Computed values

Na4PbPd3O8 (C2/m) by r²SCAN -> theoretical E_gap 0.9 eV
YRh₄In₆ intermetallic (I-42m, #121) by r²SCAN -> theoretical E_gap 0.0 eV
Ca₃Mg₂Cu₂As₄ (calcium magnesium copper arsenide) (P-3m1, #164) by HSE06 -> theoretical E_gap 0.9 eV
Cs₂BeH₄ (cesium beryllium hydride) (Pnma, #62) by HSE06 -> theoretical E_gap 5.4 eV
Mn₄P₃O₁₂ (P-1, #2) by HSE06 -> theoretical E_gap 2.0 eV
Sc₂Mn₃Co intermetallic (C2/m, #12) by r²SCAN -> theoretical E_gap 0.0 eV
Cs₃SiF₇ (P4/mbm, #127) by HSE06 -> theoretical E_gap 7.9 eV
Cs₂PaO₄ (cesium protactinium oxide) (I4/mmm, #139) by HSE06 -> theoretical E_gap 0.5 eV
NaCuZn₂Cl₆ (sodium copper zinc chloride) (C2/c, #15) by HSE06 -> theoretical E_gap 3.6 eV
Sr₅V₃O₁₃ (strontium vanadium oxide) (P6₃/m, #176) by HSE06 -> theoretical E_gap 3.5 eV
C₁₀H₁₈AgN₃O₆ (P-1, #2) by r2SCAN+rVV10 -> theoretical E_gap 1.0 eV
Sr₂CeCrO₆ (strontium cerium chromium oxide) (P2₁/c, #14) by HSE06 -> theoretical E_gap 2.5 eV